Calculated properties

[r²SCAN] Ba2Sr2NiFeMo2O12 in R-3m: shear modulus = 81 GPa, Young's modulus = 207 GPa
[r²SCAN] Ti4Cd2C3 in P-3m1: shear modulus = 77 GPa, Young's modulus = 194 GPa
[r²SCAN] Zr6C5As2 in P-3m1: shear modulus = 122 GPa, Young's modulus = 302 GPa
[r²SCAN] PbAl2O4 in P1: shear modulus = 36 GPa, Young's modulus = 90 GPa